an isolated P⁰–K⁰ atom pair (lowest electronic state found, relative to the separate atoms) was studied in scalar-relativistic LDA (remark: not checked against measurements), where its interaction energy (0.15 Å apart) equals 10104.8 eV, its interaction energy (0.2 Å apart) equals 5797.4 eV, its interaction energy (0.25 Å apart) equals 3660.7 eV, its interaction energy (0.3 Å apart) equals 2511.7 eV, its interaction energy (0.35 Å apart) equals 1785.3 eV and its interaction energy (0.4 Å apart) equals 1262.9 eV.
Within scalar-relativistic PBE0, an isolated pair of neutral Sc and Sb atoms (lowest electronic state found, relative to the separate atoms) (remark: not checked against measurements) is found to have an interaction energy (1.2 Å apart) of 77.43 eV, an interaction energy (1.3 Å apart) of 52.17 eV, an interaction energy (1.4 Å apart) of 34.96 eV, an interaction energy (1.5 Å apart) of 23.56 eV, an interaction energy (1.6 Å apart) of 15.72 eV and an interaction energy (1.8 Å apart) of 6.097 eV.
an isolated Sn⁰–Hf⁰ atom pair (lowest electronic state found, relative to the separate atoms) was studied in scalar-relativistic r2SCAN (remark: not checked against measurements), where its interaction energy (0.9 Å apart) equals 429.7 eV and its interaction energy (1 Å apart) equals 271.6 eV.
Within scalar-relativistic PBE0, an isolated Fe⁰–Sb⁰ atom pair (lowest electronic state found, relative to the separate atoms) (remark: not checked against measurements) is found to have an interaction energy (0.3 Å apart) of 8346.7 eV, an interaction energy (0.35 Å apart) of 5634.4 eV, an interaction energy (0.4 Å apart) of 3938.4 eV, an interaction energy (0.45 Å apart) of 2845.8 eV, an interaction energy (0.5 Å apart) of 2061.1 eV and an interaction energy (0.6 Å apart) of 1097.8 eV.